First-principles data

Formula & System & Functional & Remark & Binding energy of the Ir 4f7/2 photoemission line (zero at the Fermi level, calibrated using one measured line) [eV] & Ir 4f7/2 binding energy shift relative to the substrate peak [eV] \\
\hline
Ir(111), with a quarter layer of O in fcc hollows (2×2) & surface Ir atom (bonded to O and 9 Ir, and to O of the adsorbate; 1.1 Å below the adsorbate-free surface's top heavy atom; one of 2 alike) beside reacted H2O2 (split into 2 × OH (on Ir)), coverage 0.98 per nm² & PBEsol ΔSCF on r2SCAN+rVV10 geometries & other products may be lower & 61.10 & 0.29 \\